Calculated properties

Crystal & Symmetry & Method & Remark & Result & experiment \\
\hline
Ca₂NiGaO₅ & Ima2, no. 46 & r2SCAN & - & total magnetic moment per atom 0.11 μB per atom & - \\
CuInVO₅ & P2₁/c, no. 14 & Boltzmann equation in r²SCAN+U & - & off-diagonal share of the phonon thermal conductivity at room temperature in an r2SCAN+U BTE calculation 15.58 %; average frequency-normalised phonon broadening at room temperature from r2SCAN+U Boltzmann transport calculations 2.34 % & - \\
Zr2NbC2 & C2/m & r2SCAN & - & compression modulus 183 GPa & - \\
Cr₃MoO₆ & R3, no. 146 & r²SCAN+U & - & density ρ 5.63 g/cm³; energy relative to the most stable decomposition products 15 meV atom⁻¹ & - \\
YInSn & Cmcm, no. 63 & r2SCAN & - & density ρ 6.79 g/cm³; cohesive energy Ec 3.83 eV/atom; density of states at the Fermi level 0.46 per eV per atom & - \\
GdMnGe₂O₇ & Cmme, no. 67 & r²SCAN+U & - & compression modulus 150 GPa & - \\
Li₅ReN₄ & Pmmn, no. 59 & r²SCANh & - & total magnetic moment per atom 0.00 μB per atom & - \\
magnesium sulfide & F-43m, no. 216 & r²SCAN+rVV10 & - & shear modulus of elasticity 21 GPa; Young's modulus (Y) 56 GPa & - \\
AgOF & P-1, no. 2 & HSE06 & without spin-orbit coupling & p-type Fermi surface complexity factor calculated with the HSE06 hybrid functional 3.7; mh* in the lightest direction (HSE06) 0.72 mₑ; minimum same-k energy spacing between the topmost valence band and the next near the valence band maximum in HSE06 0.01 eV; assured valence-band Fermi surface complexity factor Nv*K* from HSE06 3.1; assured hole DOS mass mdh calculated with the HSE06 hybrid functional 2.61 mₑ & - \\
ZrCu₂Zn & Fm-3m, no. 225 & phonons alone in r²SCAN, at 300 K & - & mean free path of conduction electrons at room temperature with the r2SCAN meta-GGA 7.8 nm & - \\
CuAlTe2 & I-42d & r²SCAN+rVV10 & - & lattice thermal conductivity along the a axis at room temperature from the Boltzmann transport equation with r2SCAN 11.06 W/(m K); κ_lat,b (300 K, BTE, r2SCAN) 11.06 W/(m K); phonon thermal conductivity along the c axis at room temperature from r2SCAN Boltzmann transport calculations 10.71 W/(m K); mean free path above which phonons carry half of the heat at room temperature (Boltzmann transport, r²SCAN) 198.5 nm; isotopically pure average lattice thermal conductivity at room temperature (r2SCAN, BTE) 11.20 W/(m K); four-phonon contribution to the total scattering rate of heat-carrying phonons at room temperature (dispersion-corrected r2SCAN) 17 % & thermal conductivity = 0.032 W/(cm K) (chalcopyrite) \\
Heusler Co₂FeGe & Fm-3m, no. 225 & r²SCAN+DMFT at 600 K with a fixed double counting & - & DMFT-calculated visible light transmission (VLT) through a 10 nm metal layer 27 %; band gap in the paramagnetic state (DMFT optics) 0.0 eV; optical spectral weight ratio SW_DMFT/SW_band (0.5 eV cutoff) 58 %; DMFT-calculated linear absorption coefficient for 5000 nm light 23.1 per μm; reflectance at a wavelength of 5000 nm from dynamical mean-field theory 81 %; solar absorptance αs of a planar surface (DMFT) 41.3 % & - \\